At the DFT-HSE06 level, La3Pd2Ge2 (Immm) shows a lowest zone-center optical phonon frequency (negative if imaginary) of 34.27 1/cm.
At the DFT-PBEsol level, Co3Pd (P-6m2) (on the lattice of Co3Ni) shows a mL (most magnetic element) of 0.065 μB.
Experimentally, unstrained CoFe (Pm-3m) has an ordered moment of 2.9 μB (for Fe, ordered alloy, neutron diffraction and magnetometer). At the mTASK level, CsCl-type CoFe (+1.6% uniaxial strain along [001], other dimensions held) shows a near-Fermi-level density of states (DOS, window half-width ≈ 0.2 eV) of 0.164 states/eV per atom, an average vF of 11.36 10⁵ m/s, a spin polarization near EF of 35.58 % and a highest spin moment of any atom of 3.137 μB.
According to HSE06+D3, trigonal ZrSnPtSe₆ (P3m1) (+3% biaxial strain in the (0001) plane, other dimensions held) has a computed Eg (direct) of 1.320 eV, an elastic strain energy of 21.38 meV per atom and an average in-plane stress (σxx + σyy)/2 (tensile > 0) of 4.317 GPa.
According to PET-OMAD-S (machine-learned potential), trigonal In₃Al₃As₂Sb₄ (P3m1) (on the lattice of Ga3Al3As2Sb4) has a bulk modulus B of 77 GPa.
At the vdW-DF level, orthorhombic MnCoSn (Cmcm) shows a near-Fermi-level density of states (DOS, window half-width ≈ 0.4 eV) of 0.843 states/eV per atom, a spin polarization near EF of -27.13 % and a highest spin moment of any atom of 3.435 μB.
At the LAK level, rhombohedral In₄AlPSb₄ (R3m) shows a near-Fermi-level density of states (DOS, window half-width ≈ 0.2 eV) of 0.034 states/eV per atom.
At the DFT (LDA) level, orthorhombic Na₂InGaTe₄ (Amm2) (remark: doubtful: it includes the strain energy of another functional's geometry) shows an energy difference ΔE with respect to the I-42m ordered configuration of 5.778 meV per atom.
According to DFT-r2SCAN, monoclinic ZnPbHg₆S₈ (Pm) (remark: doubtful: it includes the strain energy of another functional's geometry) has a ΔHf of -0.35 eV per atom.
According to DFT-PBEsol, hexagonal CoCd (P6/mmm) (spins up-up-down) has an average nearest-neighbor distance of 2.585 Å.
According to PET-MAD-S 1.6 (machine-learned potential), Pb4Po3Te (Pm-3m) has a bulk modulus B of 38 GPa.
According to DFT-PBEsol, LiTiIrSn (F-43m) has an elastic stiffness coefficient c44 of 101.6 GPa, a ν_VRH of 0.298, a longitudinal wave velocity of the polycrystalline aggregate of 5.060 km s⁻¹, a transverse elastic wave velocity in the polycrystal of 2.713 km s⁻¹ and an elastic-constant Debye temperature TD of 364.4 K.
At the DFT-PBEsol level, trigonal CoCu₂ (P-3m1) shows a near-Fermi-level density of states (DOS, window half-width ≈ 0.2 eV) of 0.778 states/eV per atom, an average vF of 3.924 10⁵ m/s, a spin polarization near EF of -54.79 %, a highest spin moment of any atom of 1.495 μB, a magneto-crystalline anisotropy energy per atom (positive values indicate an easy axis) of 0.017 meV per atom and a MCA energy density (+ easy axis, − easy plane) of 0.253 MJ/m³.
At the DFT-PBEsol level, Cu3Se2 (R32) (on the lattice of Pd3Se2) shows a bulk modulus B of 37 GPa.
At the r²SCAN+rVV10 level, monoclinic CoAlCl₆ (C2/m) shows a ρ_calc of 2.967 g cm⁻³, an average nearest-neighbor distance of 2.262 Å, a unit-cell parameter a of 11.59 Å, a unit-cell parameter b of 10.07 Å, a unit-cell parameter c of 5.817 Å and an angle β between the conventional lattice vectors a and c of 100.0 degrees.
According to DFT-PBEsol, monoclinic KTlIn₂ICl₃ (Pm) has an average distance from the K site to its 6 nearest neighbors of 3.241 Å.
According to DFT-PBEsol, monoclinic Pd₆Pt (C2/m) has an atomic volume of 14.6 Å³/atom.
According to DFT-PBEsol, monoclinic Al₂ZnSnN₄ (Pm) has a lowest zone-center optical phonon frequency (negative if imaginary) of 109.4 1/cm.
At the rVV10 level, CH3F2NOS (P-1) (at 0.5 GPa) shows an effective mass of electrons of 1.27 m_0.
According to DFT-PBEsol, Mg2Zn4Se5Te (Cm) has a computed band gap of 0.99 eV.
At the DFT-HSE06 level, tetragonal NiBiNO (P4/nmm) (at 12 GPa) shows a near-Fermi-level density of states (DOS, window half-width ≈ 0.2 eV) of 0.124 states/eV per atom.
At the DFT-PBEsol level, KMnF2Cl2 (P4/mmm) shows a ΔHf of -2.00 eV per atom.
According to PBEsol+DMFT, HgCoC4N4Se4 (I-4) (-1.6% biaxial strain in the (001) plane) has a largest persistent d-electron local moment in the paramagnet of 2.782 μB and a largest instantaneous d-electron local moment of 2.835 μB.
According to r²SCAN+SOC, tetragonal La₅Cu₄Al (P4/mmm) has an atomic volume of 24.9 Å³/atom.